| crystal | space group | functional | average Hg-site bond length (3 nearest neighbors) [angstrom] |
|---|---|---|---|
| HgSnSeTe | Pm | rVV10 | 3.054 |